Simulation summary

HfS$_3$ (P6$_3$/mmc)
functional: r²SCAN+rVV10
total magnetic moment per atom: 0.0 μB/atom

LiF (Fm-3m)
functional: r2SCAN
total magnetic moment per atom: 0.0 μB/atom

NdRh6TlB2 (Fm-3m)
functional: PBEsol
remark: 4f moments left out
total magnetic moment per atom: 0.0 μB/atom

RbCu$_3$O$_2$ (P-3m1)
functional: PBE
total magnetic moment per atom: 0.0 μB/atom

Ra2CaMoO6 (Fm-3m)
functional: HSE06
total magnetic moment per atom: 0.0 μB/atom

KCd$_2$TlSn (P4/nmm)
functional: r2SCAN
total magnetic moment per atom: 0.0 μB/atom

CoFeTa$_4$O$_{12}$ (Cmmm)
functional: r²SCAN+U
total magnetic moment per atom: 0.4 μB/atom

Li$_2$BeTiO$_4$ (C222$_1$)
functional: r2SCAN
total magnetic moment per atom: 0.0 μB/atom

Lu$_2$HfRe$_5$Al (R-3m)
functional: r2SCAN
total magnetic moment per atom: 0.0 μB/atom

K$_2$CrRhF$_6$ (Fm-3m)
functional: r²SCAN+U
total magnetic moment per atom: 0.5 μB/atom

ScMg$_5$Cu$_3$ (C222)
functional: r2SCAN
total magnetic moment per atom: 0.1 μB/atom

LaCuCdAs2 (P3m1)
functional: HSE06
total magnetic moment per atom: 0.0 μB/atom